Formula & Symmetry & Method & Remark & Energy of mixing from CaMgSn and CaMgGe in the P4/nmm structure [meV/atom] \\
\hline
Ca$_4$Ge$_3$Mg$_4$Sn & I4mm, no. 107 & optB86b-vdW & doubtful: it includes the strain energy of another functional's geometry & 10.53 \\